At the HSE06 on r2SCAN geometries level, a Ga atom (bonded to 5 O; 3.81 Å from the defect) at an O vacancy holding one H (charge +1; as H on metal; the missing O was bonded to 1 In, 1 Ga and 2 Zn; nearest metals Ga at 1.9 Å, Zn at 2.1 Å, Zn at 2.5 Å, In at 2.6 Å and Ga at 3.5 Å) in melt-quenched amorphous InGaZnO₄ (quench rate 3 K/ps) (remark: such values missed their lab check; a learned potential made the glass) shows a quadrupole coupling C_Q of ⁷¹Ga of -16.9 MHz.